Simulation summary

crystal; symmetry; theory; result
rhombohedral potassium arsenide (K₂As); R-3m; r2SCAN+rVV10; "mean Bader basin volume V_Bader of K 24.0 Å³; mean Bader basin volume V_Bader of As 50.4 Å³"
tetragonal intermetallic Mn₄Ni₁₅Pd; P4/mmm; r2SCAN meta-GGA; "saturation magnetisation μ_0M_s 1.30 T; spin polarization of the density of states at the Fermi level -51 %"
orthorhombic intermetallic La₄Ni₂Rh; Fdd2; r2SCAN meta-GGA; "Rh 4d electron count per atom (filled states) 8.3; occupied Rh 4d band center relative to the Fermi level -2.66 eV"
monoclinic magnesium cobalt germanide (Mg₂CoGe₂); C2/m; r2SCAN meta-GGA; "plasma frequency ω_p 3.08 eV; rms electron group velocity at E_F 4.12 ×10⁵ m/s; ρ·λ 23.3 ×10⁻¹⁶ Ω m²; minimum unscreened plasma frequency 2.33 eV; max. plasma freq. 3.78 eV; ρ × λ (best axis) 16.5 ×10⁻¹⁶ Ω m²"